Calculated properties

Pt4Se3S5 in No. 6 was studied in rVV10, where its mean distance from S to its 3 nearest neighbours equals 2.439 Å and its mean distance from Se to its 3 nearest neighbours equals 2.553 Å.